DFT results

1. VPd6Ag [P4/mmm]: r²SCAN mean atoms-in-molecules (AIM) basin volume for V 9.9 Å^3, mean atoms-in-molecules (AIM) basin volume for Pd 15.8 Å^3, mean atoms-in-molecules (AIM) basin volume for Ag 15.1 Å^3
2. Ge2 La1 Pd5 [Immm, orthorhombic]: r²SCAN B0 136 GPa
3. Fe1 H8 Mg2 Sr1 [P3̄m1, trigonal]: r²SCAN elastic tensor component C11 136 GPa, elastic tensor component C12 23.9 GPa, elastic tensor component C13 24.6 GPa, elastic tensor component C33 103 GPa, elastic tensor component C44 43.7 GPa, elastic tensor component C14 -2.1 GPa
4. C₆H₉N₁₅O₄ [P1̄, triclinic]: r2SCAN+rVV10 conduction-band effective mass 16° off the ac-plane normal 9.9 m_e